Within LAK on r2SCAN geometries, substitutionally Ge-doped Zn2SnO4 (P4122) (25% of Sn sites, 3.1×10²¹ cm⁻³) (periodic neutral impurities, r2SCAN lattice of the undoped host, spin-orbit coupling neglected) (remark: not checked against measurements) is found to have a band velocity relative to the undoped band's (corrected for the array's band folding, conduction band, at the level that one electron per dopant would reach) of 1, a spectral weight kept by the unfolded band (conduction band, at the level that one electron per dopant would reach) of 98 %, a share of the band on Ge (conduction band, at the level that one electron per dopant would reach) of 4.9 % and a share of the band on the replaced atom before doping (conduction band, at the level that one electron per dopant would reach) of 5.7 %.

ZnO:As (P63mc, [As] = 1.2×10²¹ cm⁻³, 2.78% of Zn sites) (periodic neutral doping, host r2SCAN lattice, single mirror plane at the site, without spin-orbit coupling) was studied in TASK on r2SCAN geometries (remark: not checked against measurements; another form is close in energy, and other methods may prefer it), where its band velocity relative to the undoped band's (corrected for the array's band folding, at the Fermi surface) equals 0.92, its spectral weight kept by the unfolded band (at the Fermi surface) equals 90 %, its share of the band on As (at the Fermi surface) equals 2.2 % and its share of the band on the replaced atom before doping (at the Fermi surface) equals 1.2 %.